Simulation summary

At the LDA level, rock-salt ErSb (Fm-3m, no. 225) (biaxially strained by -1% in the (111) plane) shows a computed band gap of 0.0 eV.
At the HSE06+D3(BJ) level, ordered Ge0.5Si0.5O2 (C222_1, no. 20) (biaxially strained by -0.5% in the (010) plane) shows a computed band gap of 6.3 eV.
According to PBE+SOC, NaAgClBr (R3m, no. 160) has a computed band gap of 2.1 eV.
According to HSEsol, half-Heusler LuPtBi (F-43m) has a computed band gap of 0.0 eV.
According to LDA, Sc2GeSiO7 (Cm, no. 8) has a computed band gap of 4.4 eV.
According to PBE+D4, AlBAs2 (P-3m1) has a computed band gap of 0.0 eV.
At the TPSS level, HfZnO3 (R32, no. 155) (uniaxial [0001] strain of +2.25%, laterally clamped) shows a computed band gap of 3.4 eV.
At the PBE+D3 level, ordered Ga0.5Al0.5N (P3m1, no. 156) (ordering with P3m1 symmetry, 33% of pairs unlike) shows a computed band gap of 2.5 eV.